Calculated properties

CH₃* → CH₂* + H* on CH₃-precovered Ir(211) (8.2 CH₃/nm²), surface cell area 1.09 nm²
functional: harmonic transition-state theory on rev-vdW-DF2
remark: this method missed its lab check on clean surfaces' barriers; the layer rearranges into a higher form than its reference, and a lower one may exist; the barrier may be too high, as the path starts above the reactants' lowest state
300 °C reverse rate constant per site at unit coverages, log10(k/s⁻¹): 7.3